DFT results

At the optB88-vdW level, a tin substitutional on antimony (site 3 of 3) in monoclinic Mo2Sb3 (C2/m) (1/18 substitution) (remark: doubtful: the average over energy may be far from the value at the Fermi level itself, and can even change the other way) shows a density of states within about 0.4 eV of the Fermi level of 0.485 states/eV per atom.